{"formula": "YbCrO3", "sg": "Pnma", "case": "(001) surface, ending in 2 O over O", "xc": "r²SCAN", "O surface-atom displacement along the outward normal, referenced to the slab center [Å]": -0.18}
{"formula": "(310)-oriented Sb4 V5 surface", "sg": "#87", "case": "outermost layer Sb, subsurface V, Sb and V", "xc": "r²SCAN", "Sb surface-atom displacement along the outward normal, referenced to the slab center [Å]": 0.00}
{"formula": "(001)-oriented Al2 Au3 Sr1 surface", "sg": "#62", "case": "outermost layer Au, subsurface Au and 2 Al", "xc": "r²SCAN", "Au surface-atom displacement along the outward normal, referenced to the slab center [Å]": -0.27}
{"formula": "(101)-oriented Cr5 Si3 surface", "sg": "#140", "case": "outermost layer Cr, subsurface Si", "xc": "r²SCAN", "Cr surface-atom displacement along the outward normal, referenced to the slab center [Å]": -0.21}